Calculated properties

Crystal & Space group & Case & Theory & Remark & Result \\
\hline
moganite (silicon dioxide) & - & bromine-for-oxygen substitution (site 1 of 3), substituted fraction x = 1/24 & DD-RSH-CAM & - & calculated E_gap (HOMO-LUMO) 5.218 eV; cell spin magnetic moment 1 Bohr magnetons; maximum spin magnetic moment on a single atom 0.138 Bohr magnetons \\
CuTa2O6 & P-1 & (100) surface, 14.6 Å film & HSEsol & not the ground state & VBM depth below vacuum 7.35 eV \\
monoclinic Cd3 S2 Se4 Zn3 & No. 6 & tellurium-for-sulfur substitution (next to 2 Cd and 2 Zn), substituted fraction x = 1/4 & r2SCAN & - & calculated widest DOS gap near the Fermi level EF 1.143 eV; calculated E_gap (HOMO-LUMO) 1.143 eV \\
tetragonal Cu1 O1 S1 Sc1 (1 0 0) surface & No. 129 & 10.8 Å slab & r²SCAN+D3(BJ)-ATM & doubtful: the cells may differ in a second way, such as a distortion that only some of them made, so their differences needn't come from the stated change & conduction band minimum below the vacuum level 2.41 eV \\
orthorhombic Ca4 Ge1 O8 Pb1 & No. 65 & - & PBEsol & doubtful: it relaxed to a cell whose proportions differ from the given one's by over 8% & average electron effective mass 0.45 m₀ \\
cubic In1 Ir2 Sc1 & No. 225 & tin-for-indium substitution, substituted fraction x = 1/8 & PBEsol & - & ΔE_sub 0.00 eV \\
orthorhombic Al1 Mo5 Pt1 Ti1 & No. 25 & - & vdW-DF2 & - & near-Fermi-level density of states (DOS, window half-width ≈ 0.4 eV) 0.981 states/eV per atom \\
trigonal Ga2 In1 Ni2 & No. 164 & - & r²SCAN+rVV10 & - & near-Fermi-level density of states (DOS, window half-width ≈ 0.2 eV) 0.298 states/eV per atom \\
VWCr2 & Fm-3m & - & PBEsol & - & incompressibility 273 GPa \\
cubic Ba2 H6 Ru1 & No. 225 & neutral barium monovacancy, 36-atom supercell & PBEsol & - & cell spin magnetic moment 2.001 Bohr magnetons; maximum spin magnetic moment on a single atom 0.418 Bohr magnetons \\
orthorhombic Pb5 S1 Se2 Te2 & No. 71 & - & vdW-DF2 & doubtful: it includes the strain energy of another functional's geometry & E_f -0.50 eV per atom \\
cubic Co2 In1 Ta1 (1 1 0) surface & No. 225 & 8.6 Å slab & mBEEF & doubtful: it includes the strain energy of another functional's geometry & surface formation energy 2.11 J/m^2 \\
Ag8 Au2 Zn1 & - & (001) film, slab thickness of about 12 Å, indexed in the ordered cell, Ag atoms nearest the surface replaced with Cd & HSEsol & - & work function φ 4.08 eV \\
triclinic Co2 Cu6 Ni5 Pt3 & No. 1 & - & HSE06 & doubtful: it includes the strain energy of another functional's geometry & ΔE_mix vs. Cm CoNi4Cu3 and Cm CoPt4Cu3 -64.68 meV per atom \\
HfZrN2O & I4mm & (100) surface, 8.0 Å film & HSE06 & - & calculated minimum direct band gap 3.905 eV \\
tetragonal Ga5 La4 Y1 & No. 123 & - & PET-MAD-S 1.6 (machine-learned potential) & doubtful: it relaxed to a cell whose proportions differ from the given one's by over 8% & atomic volume 25.8 Å³ per atom \\
tetragonal Ga1 Nb1 (1 1 0) surface & No. 141 & 7.7 Å slab & r²SCAN+SOC & - & calculated VBM–CBM gap 0.00 eV \\
tetragonal Al1 Pd9 Ti2 & No. 123 & - & r2SCAN & - & near-Fermi-level density of states (DOS, window half-width ≈ 0.4 eV) 0.441 states/eV per atom \\
triclinic Cu11 La1 Ni1 & No. 2 & neutral copper monovacancy (next to 8 Cu and 2 Ni), 26-atom supercell, referenced to the pure elements & SevenNet-0 (machine-learned potential) & - & E_f 0.94 eV \\
orthorhombic B1 Ru1 Ta1 & No. 51 & niobium-for-tantalum substitution (11-fold site), substituted fraction x = 1/12 & r²SCAN+SOC & doubtful: the cells may differ in a second way, such as a distortion that only some of them made, so their differences needn't come from the stated change & ΔE_sub 0.06 eV \\
monoclinic Pd1 Pt1 Se2 Te2 & No. 7 & iodine-for-tellurium substitution (next to 1 Pd, 2 Pt and 1 Se), substituted fraction x = 1/8 & PBEsol & - & lattice parameter a 6.378 Å; length of lattice vector b 6.365 Å; c 6.383 Å; average of the 4 shortest interatomic distances from the doping site 2.869 Å; relative change in volume per atom 0.926 % \\
trigonal Al3 As2 In1 Sb2 (11-20) surface & No. 156 & 10.6 Å slab & LDA & - & conduction band minimum below the vacuum level 4.15 eV \\
monoclinic Hf2 Nb1 O8 Sc1 & No. 5 & fluorine-for-oxygen substitution (4-fold site), substituted fraction x = 1/16 & r2SCAN & doubtful: the result may have an error that comes from the set-up or the analysis & maximum spin magnetic moment on a single atom 0.517 Bohr magnetons \\
tetragonal Cr1 Pt14 Rh1 & No. 123 & - & PBEsol & - & lattice parameter a 5.514 Å; c 7.771 Å \\